r2SCAN on HSE06 geometries gives the oxygen self-interstitial paired with tungsten on the hafnium site (O_i–W_Hf) in HZO in Pc (polar orthorhombic phase, Hf and Zr in alternate (001) planes, charge -1, spin 1/2, about C1 symmetry, nucleus: O with 1 W at 2.10 Å, 2 Zr at 2.22 to 2.38 Å and 1 Hf at 2.31 Å, 2.1 Å from the atom with the most spin) (remark: in a test radical the isotropic part was over 25% off the all-electron value) an isotropic ¹⁷O hyperfine coupling a of -4.74 MHz and an axial ¹⁷O hyperfine coupling b (A∥ = a + 2b) of -4.96 MHz.
r2SCAN on HSE06 geometries predicts that Au on Ti's site in tetragonal SrTiO3 in I4/mcm (charge 0, spin 1/2, about C1 symmetry, nucleus: O with 1 Au at 1.98 Å, 1 Ti at 2.00 Å and 3 Sr at 2.59 to 2.84 Å, 1.98 Å from the atom with the most spin, mean of 2 alike) (remark: this charge is never the stable one; some of the distortion may be the host's own; in a test radical the isotropic part was over 25% off the all-electron value) has an isotropic ¹⁷O hyperfine coupling a of -13.7 MHz and an axial ¹⁷O hyperfine coupling b (A∥ = a + 2b) of -4.68 MHz.
HSE06 predicts that tantalum on the zirconium site paired with lanthanum on the zirconium site (Ta_Zr–La_Zr) in monoclinic zirconium oxide (charge -1, spin 1/2, about C1 symmetry, nucleus: O with 1 Ta at 2.14 Å and 3 Zr at 2.17 to 2.26 Å, 2.14 Å from the atom with the most spin) has an isotropic ¹⁷O hyperfine coupling a of 1.25 MHz, an axial ¹⁷O hyperfine coupling b (A∥ = a + 2b) of -3.35 MHz, a quadrupole coupling eQVzz/h of ¹⁷O of -1.07 MHz, a field-gradient asymmetry η of 0.87, a net spin on the atom (in its Voronoi cell) of 0.034 electrons and a net p spin on the atom (in its PAW sphere) of 0.006 electrons.
PBEsol on HSE06 geometries gives boron on the silicon site paired with boron on the silicon site (B_Si–B_Si) in hafnium orthosilicate in I4_1/amd (charge -1, spin 1/2, about C1 symmetry, nucleus: O with 1 B at 1.63 Å and 2 Hf at 2.31 to 2.32 Å, with the most spin) (remark: this charge is never the stable one) an isotropic ¹⁷O hyperfine coupling a of -22.6 MHz, an axial ¹⁷O hyperfine coupling b (A∥ = a + 2b) of -79.5 MHz, a quadrupole coupling eQVzz/h of ¹⁷O of -6.46 MHz and a net spin on the atom (in its Voronoi cell) of 0.540 electrons.
HSE06 gives indium on the hafnium site (In_Hf) in ferroelectric orthorhombic hafnium dioxide (charge 0, spin 1/2, about C1 symmetry, nucleus: O with 3 Hf at 2.10 to 2.22 Å and 1 O at 2.32 Å, 2.32 Å from the atom with the most spin) (remark: a lower, rearranged state exists; the electron may be partly the host's own) an isotropic ¹⁷O hyperfine coupling a of -51.2 MHz, an axial ¹⁷O hyperfine coupling b (A∥ = a + 2b) of -65.3 MHz, a quadrupole coupling eQVzz/h of ¹⁷O of -5.77 MHz, a field-gradient asymmetry η of 0.11, a net spin on the atom (in its Voronoi cell) of 0.402 electrons and a net s spin on the atom (in its PAW sphere) of 0.009 electrons.
HSE06 gives magnesium on the aluminum site paired with carbon on the aluminum site (Mg_Al–C_Al) in alpha-aluminium oxide in R-3c (charge +1, spin 1/2, about C1 symmetry, nucleus: O with 2 Al at 1.82 to 1.91 Å and 1 Mg at 1.96 Å, with the most spin) an isotropic ¹⁷O hyperfine coupling a of -47.4 MHz, an axial ¹⁷O hyperfine coupling b (A∥ = a + 2b) of -125 MHz, a quadrupole coupling eQVzz/h of ¹⁷O of -14.1 MHz, a field-gradient asymmetry η of 0.07, a net spin on the atom (in its Voronoi cell) of 0.813 electrons and a net s spin on the atom (in its PAW sphere) of 0.012 electrons.
HSE06 gives Zr on In's site next to interstitial F in bixbyite In2O3 in Ia-3 (charge +1, spin 1/2, on the In site with 6 O at a mean 2.19 Å, about C1 symmetry, nucleus: O with 4 In at 2.13 to 2.23 Å, 2.62 Å from the atom with the most spin) (remark: a lower, rearranged state exists) an isotropic ¹⁷O hyperfine coupling a of -12.1 MHz, an axial ¹⁷O hyperfine coupling b (A∥ = a + 2b) of -12.7 MHz, a quadrupole coupling eQVzz/h of ¹⁷O of -1.11 MHz, a field-gradient asymmetry η of 0.77, a net spin on the atom (in its Voronoi cell) of 0.071 electrons and a net s spin on the atom (in its PAW sphere) of 0.002 electrons.
PBEsol on HSE06 geometries predicts that yttrium on the zirconium site paired with phosphorus on the silicon site (Y_Zr–P_Si) in zirconium orthosilicate in I4_1/amd (charge +1, spin 1/2, about Cs symmetry, nucleus: O with 1 Si at 1.69 Å, 1 Zr at 2.28 Å and 1 Y at 2.50 Å, with the most spin) has an isotropic ¹⁷O hyperfine coupling a of -13.1 MHz, an axial ¹⁷O hyperfine coupling b (A∥ = a + 2b) of -50.8 MHz, a quadrupole coupling eQVzz/h of ¹⁷O of -4.10 MHz and a net spin on the atom (in its Voronoi cell) of 0.346 electrons.
r2SCAN on HSE06 geometries predicts that germanium on the gallium site paired with iron on the gallium site (Ge_Ga–Fe_Ga) in β-gallia in C2/m (charge 0, spin 2, on the Ga site with 4 O at a mean 1.84 Å and the Ga site with 6 O at a mean 2.00 Å, about C1 symmetry, nucleus: O with 3 Ga at 1.84 to 2.02 Å and 1 Fe at 2.19 Å, 2.19 Å from the atom with the most spin) (remark: in a test radical the isotropic part was over 25% off the all-electron value) has an isotropic ¹⁷O hyperfine coupling a of -10.8 MHz and an axial ¹⁷O hyperfine coupling b (A∥ = a + 2b) of -2.07 MHz.
r2SCAN on HSE06 geometries predicts that a copper interstitial defect paired with zirconium on the silicon site (Cu_i–Zr_Si) in alpha-quartz silicon dioxide (charge 0, spin 1/2, about C1 symmetry, nucleus: O with 1 Si at 1.59 Å and 1 Zr at 2.00 Å, 2.44 Å from the atom with the most spin) (remark: this charge is never the stable one; in a test radical the isotropic part was over 25% off the all-electron value) has an isotropic ¹⁷O hyperfine coupling a of -52.6 MHz and an axial ¹⁷O hyperfine coupling b (A∥ = a + 2b) of -16.1 MHz.
r2SCAN on HSE06 geometries gives Ge on Y's site next to a vacancy of Y in cubic Y2O3 in Ia-3 (charge -1, spin 1/2, on the Y site with 6 O at a mean 2.28 Å and the Y site with 6 O at a mean 2.28 Å, about C1 symmetry, nucleus: O with 1 Ge at 1.81 Å and 3 Y at 2.49 to 2.67 Å, 2.68 Å from the atom with the most spin) (remark: this charge is never the stable one; in a test radical the isotropic part was over 25% off the all-electron value) an isotropic ¹⁷O hyperfine coupling a of -14.8 MHz and an axial ¹⁷O hyperfine coupling b (A∥ = a + 2b) of -13.3 MHz.
HSE06 gives Li on Mg's site in MgO in Fm-3m (charge +1, spin 1, about Cs symmetry, nucleus: O with 6 Mg at 2.08 to 2.14 Å, 2.95 Å from the atom with the most spin, mean of 2 alike) (remark: HSE06, which gave the structure, may spread the hole too far) an isotropic ¹⁷O hyperfine coupling a of -1.30 MHz, an axial ¹⁷O hyperfine coupling b (A∥ = a + 2b) of -3.63 MHz, a quadrupole coupling eQVzz/h of ¹⁷O of -1.01 MHz, a field-gradient asymmetry η of 0.32, a net spin on the atom (in its Voronoi cell) of 0.042 electrons and a net s spin on the atom (in its PAW sphere) of 0.001 electrons.